{"formula": "amorphous SiO2 with 4.1 OH/nm²", "case": "band of the bend of OH bonded to Si (the higher in wavenumber of 2 such; one mode per cell) at the reacting site before the step O-H* + SiMe3Cl → O-SiMe3* + HCl, 1.5 nm² supercell", "xc": "PBEsol", "remark": "not checked against measurements; one small patch, and a learned potential made the glass", "infrared band strength per cell for out-of-plane polarisation [km/mol]": 20}